First-principles data

Rb10MnGa3Al6O24H4 [P1, #1]; r2SCAN+rVV10; E_f -2.26 eV per atom